Simulation summary

Within HSEsol, Ni2MnFe (C2) is found to have an average DOS within approximately ±0.4 eV of the Fermi level of 0.308 states/eV per atom, a spin polarisation of the electronic states near the Fermi level of -26.42 % and a maximum spin magnetic moment on a single atom of 3.734 μ_B. A neutral zirconium monovacancy in ordered Zr0.25Ti0.75Au (P4mm) (32-atom cell) was studied in DFT-HSE06, where its average DOS within approximately ±0.4 eV of the Fermi level equals 0.518 states/eV per atom. Within DFT-HSE06, a neutral platinum monovacancy (4-fold site) in BaPt2As2 (I4/mmm) (30-atom cell) is found to have an average DOS within approximately ±0.4 eV of the Fermi level of 0.267 states/eV per atom. Within HISS, a selenium atom occupying a sulfur lattice site (3-fold site) in Bi3S4 (R-3m) (1 in 16) is found to have an average DOS within approximately ±0.4 eV of the Fermi level of 0.285 states/eV per atom. Within MS-B86bl, a germanium atom occupying an indium lattice site in Ca2IrInN (P4/mmm) (1 in 6) is found to have an average DOS within approximately ±0.4 eV of the Fermi level of 0.465 states/eV per atom. Ti2TaNi2Al5 (P4/mbm) was studied in AM05, where its average DOS within approximately ±0.4 eV of the Fermi level equals 0.634 states/eV per atom. Within DFT-r2SCAN, Ni5Co2Cu4 (Cm) is found to have an average DOS within approximately ±0.4 eV of the Fermi level of 0.838 states/eV per atom, a spin polarisation of the electronic states near the Fermi level of -64.55 % and a maximum spin magnetic moment on a single atom of 2.013 μ_B. Within DFT-PBEsol, an indium atom occupying a gallium lattice site (4-fold site) in SrFeGa4 (Pmma) (1 in 16) is found to have an average DOS within approximately ±0.4 eV of the Fermi level of 0.632 states/eV per atom, a spin polarisation of the electronic states near the Fermi level of -19.78 %, a net spin magnetic moment per cell of 2.166 μ_B and a maximum spin magnetic moment on a single atom of 0.987 μ_B. Ge substituting for Nb in cubic perovskite BaNbO3 (Pm-3m) (25% Ge) was studied in WC, where its average DOS within approximately ±0.4 eV of the Fermi level equals 0.299 states/eV per atom. A neutral titanium monovacancy (next to 8 Ge and 4 Ti) in ordered Hf0.25Ti0.75Ge (Pmmm) (32-atom cell) was studied in DFT-PBEsol, where its average DOS within approximately ±0.4 eV of the Fermi level equals 0.650 states/eV per atom. Sc4Co5RhSn4 (Pm) was studied in DFT-HSE06, where its average DOS within approximately ±0.4 eV of the Fermi level equals 0.401 states/eV per atom and its E_mix (ref. Sc2Rh3Sn2 and Sc2Co3Sn2, both R3m) equals 10.56 meV/atom. Ca2AgIn (Fm-3m) was studied in DFT (LDA), where its average DOS within approximately ±0.4 eV of the Fermi level equals 0.660 states/eV per atom. Within DFT-r2SCAN, AgZnGa (P3m1) is found to have an average DOS within approximately ±0.4 eV of the Fermi level of 0.318 states/eV per atom. Ir13AuRh2 (C2) (far pair) was studied in DFT-PBEsol, where its average DOS within approximately ±0.4 eV of the Fermi level equals 0.981 states/eV per atom. A neutral gold monovacancy (next to 4 Au and 8 Pd) in Pd4Au3Al (I4/mmm) (32-atom cell) was studied in DFT-HSE06, where its average DOS within approximately ±0.4 eV of the Fermi level equals 0.201 states/eV per atom. A neutral tantalum monovacancy (6-fold site) in Ta2WN3 (P3) (36-atom cell) was studied in DFT-r2SCAN, where its average DOS within approximately ±0.4 eV of the Fermi level equals 0.199 states/eV per atom. Within DFT-PBEsol, Sc5Sb4Bi (Immm) is found to have an average DOS within approximately ±0.4 eV of the Fermi level of 0.216 states/eV per atom, a Hill shear modulus of 36.35 GPa, a Young's modulus (Voigt–Reuss–Hill average) of 93.09 GPa and a Voigt-Reuss-Hill Poisson ratio ν_VRH of 0.281. A cadmium atom occupying a silver lattice site (12-fold site) in Ag3Cu4 (I4/mmm) (1 in 15) was studied in mBEEF, where its average DOS within approximately ±0.4 eV of the Fermi level equals 0.276 states/eV per atom. Within DFT-PBEsol, a neutral nitrogen monovacancy in ScTiN (Pnma) (24-atom cell) is found to have an average DOS within approximately ±0.4 eV of the Fermi level of 0.854 states/eV per atom. Within r²SCAN+SOC, Ge substituting for Si (site 2 of 3) in Mg9Si5 (P63/m) (1 in 10) is found to have an average DOS within approximately ±0.4 eV of the Fermi level of 0.066 states/eV per atom. Within DFT-PBEsol, a neutral Rh-on-Al antisite (8-fold site) in Rh5CuAl4 (P4/mmm) (40-atom cell) is found to have an average DOS within approximately ±0.4 eV of the Fermi level of 0.537 states/eV per atom. A neutral Mg-on-Pt antisite (site 4 of 5) in Mg4Pt5Sn6 (Cm) (45-atom cell) was studied in DFT-r2SCAN, where its average DOS within approximately ±0.4 eV of the Fermi level equals 0.367 states/eV per atom. Within DFT-r2SCAN, a gallium atom occupying a boron lattice site in Ta2CrB2 (P4/mbm) (1 in 12) is found to have an average DOS within approximately ±0.4 eV of the Fermi level of 0.275 states/eV per atom. Within DFT-PBEsol, a zirconium atom occupying a strontium lattice site in ordered Ba0.5Sr0.125Ca0.375 (P4/mmm) (1 in 4) is found to have an average DOS within approximately ±0.4 eV of the Fermi level of 1.561 states/eV per atom. A niobium atom occupying a titanium lattice site (next to 3 C) in Ti5Al2C2N (R-3m) (1 in 20) was studied in SOGGA, where its average DOS within approximately ±0.4 eV of the Fermi level equals 0.385 states/eV per atom. A bromine atom occupying a tellurium lattice site in PtSeTe (C2/m) (1 in 12) was studied in N12, where its average DOS within approximately ±0.4 eV of the Fermi level equals 0.376 states/eV per atom. Within vdW-DF3-opt2, a neutral magnesium antisite on the silicon site in Mg2Pt3Si (R-3m) (24-atom cell) is found to have an average DOS within approximately ±0.4 eV of the Fermi level of 0.240 states/eV per atom. A manganese atom occupying an iron lattice site in ScCoFeSi2 (I-4m2) (1 in 5) was studied in DFT (LDA), where its average DOS within approximately ±0.4 eV of the Fermi level equals 0.663 states/eV per atom, its spin polarisation of the electronic states near the Fermi level equals -6.71 %, its net spin magnetic moment per cell equals 1.798 μ_B and its maximum spin magnetic moment on a single atom equals 1.792 μ_B. Within r²SCAN+SOC, a neutral silver monovacancy (next to 8 Ag and 4 Cu) in Ag4Cu (I4/mmm) (25-atom cell) is found to have an average DOS within approximately ±0.4 eV of the Fermi level of 0.263 states/eV per atom. Ti3Cr3Si2 (R32) was studied in WC, where its average DOS within approximately ±0.4 eV of the Fermi level equals 1.180 states/eV per atom. Within DFT-r2SCAN, an indium atom occupying an antimony lattice site in Zr6CuSb2 (P-62m) (25% In) is found to have an average DOS within approximately ±0.4 eV of the Fermi level of 0.877 states/eV per atom. A lithium atom occupying a palladium lattice site (next to 3 In and 9 Pd) in Pd2CuIn (P3m1) (12.5% Li) was studied in DFT-PBEsol, where its average DOS within approximately ±0.4 eV of the Fermi level equals 0.504 states/eV per atom.